- amorphous SiO2 surface bearing 4.1 OH per square nanometre, etch step (*O)3Si(OH) + HF(g) → (*O)3SiF + H2O(g) (HF replacing OH), Si site with initial Si–O bond lengths of 1.60, 1.63, 1.64 and 1.64 Å, cell area 1.45 nm²: ωB97M-V//r2SCAN+rVV10 with a CCSD(T) cluster correction (remark: r2SCAN+rVV10 missed its lab check on barriers; one patch of a glass that a learned potential made; one site of one small amorphous model; the surface is metastable, as it has a lower form) activation energy from the adsorbed state 1.49 eV
- hydroxylated monoclinic HfO2(001) surface bearing 7.6 bridging OH per nm², reaction O-AlMeCl* + H2O → O-AlCl(OH)* + CH4 (co-reactant's ligand exchange; following O-H* + AlMe2Cl → O-AlMeCl* + CH4; the grafted Al is bonded to two O and one OH of the surface), calculated in a cell of 1.06 square nanometers: HSE06-D3(BJ)//r2SCAN+rVV10 (remark: r2SCAN+rVV10 missed its lab check on barriers; the barrier may be largely the molecule's release from another site) activation energy from the adsorbed state 1.12 eV, transition-state energy relative to the separated reactants 0.10 eV, reverse barrier from the adsorbed products 1.85 eV
- Ge(100)-2×1 with each dimer capped by one OH and one H and all OH aligned along one side of the row, etch step (*Ge)2(*GeH)Ge(OH) + H2O(g) + H2O(g) → (*Ge)(*GeH)Ge(OH)2 + *GeH + H2O(g) (H2O breaking the Ge-Ge back bond, with a second H2O as the proton's relay), Ge site (starting bonds O 1.80, Ge 2.44, Ge 2.45, Ge 2.52 Å) whose 2.45 Å bond is broken, cell area 1.28 nm²: rev-vdW-DF2//r2SCAN+rVV10 (remark: r2SCAN+rVV10 missed its lab check on barriers) activation energy from the adsorbed state 1.86 eV, transition-state energy relative to the separated reactants 0.48 eV, reverse barrier from the adsorbed products 0.73 eV
- silicon (100) surface in the 2×1 reconstruction with one bromine atom at each end of every dimer, etch step (*Si)2(*SiBr)SiBr + HF(g) → (*Si)2SiBrF + *SiHBr (HF breaking the Si-Si dimer bond), computational cell spanning 1.18 nm² in the surface plane: HSE06-D3(BJ)//r2SCAN+rVV10 with a ωB97M-V cluster correction (remark: r2SCAN+rVV10 missed its lab check on barriers) activation energy from the adsorbed state 2.04 eV, transition-state energy relative to the separated reactants 1.91 eV, back-reaction barrier 2.22 eV, effective barrier (largest energy rise from an earlier to a later state along the pathway) 2.04 eV
- 4H-SiC(0001), with one H on each top Si atom, etch step (*C)3Si• + NF3(g) → (*C)3SiF + NF2(g) (the dangling bond taking F from NF3), 0.98 nm² cell: rev-vdW-DF2//r2SCAN+rVV10 (remark: r2SCAN+rVV10 missed its lab check on barriers; on the hexagonally stacked one of this polytype's two terraces; semilocal DFT tends to lower or remove radicals' barriers) activation energy from the adsorbed state 0.03 eV, transition-state energy relative to the separated reactants -0.12 eV, reverse barrier from an intermediate 3.77 eV, overall energy barrier (largest increase from any state to a subsequent one, including desorption) 0.12 eV
- AlOF in amorphous form, ligand transfer F* + SiHCl(CH3)2 → H* + SiFCl(CH3)2, which hands H to a top Al atom (originally bonded to 4 F and 2 O), simulation cell with a 1.39 nm² cross-section parallel to the surface: r2SCAN+rVV10 (remark: this method missed its lab check on barriers; a lower path may exist; one site of one small amorphous model; the barrier may be largely the molecule's release from another site; the starting site has a lower form) activation energy from the adsorbed state 1.80 eV, transition-state energy relative to the separated reactants 0.91 eV, reverse barrier from the adsorbed products 0.29 eV
- hydroxylated wurtzite ZnO(0001) (5.6 nm⁻² bridging OH), etch step *Zn + *OH + HF(g) + HF(g) → *Zn-F + HF(g) + H2O(g) (HF turning OH into H2O, with a second HF as the proton's relay), computational cell spanning 1.08 nm² in the surface plane: HSE06-D3(BJ)//r2SCAN+rVV10 (remark: not checked against measurements; a higher saddle may lie on the way; the polar slab has an unscreened field; the saddle covers only a later part of the step) kinetic barrier from the starting point of the reaction pathway 0.18 eV, transition-state energy relative to the separated reactants -2.40 eV, overall energy barrier (largest increase from any state to a subsequent one, including desorption) 2.16 eV
- unpassivated Cu(111) surface, reaction C5H5* + H* → CpH (ligand's removal by adsorbed hydrogen; following CpH → C5H5* + H*), cell cross-section 0.88 nm² parallel to the surface: RPBE//r2SCAN+rVV10 (remark: not checked against measurements) activation energy E_a 1.01 eV, reverse barrier from the adsorbed products 0.74 eV, overall energy barrier including desorption (largest rise from any state to a later one) 1.01 eV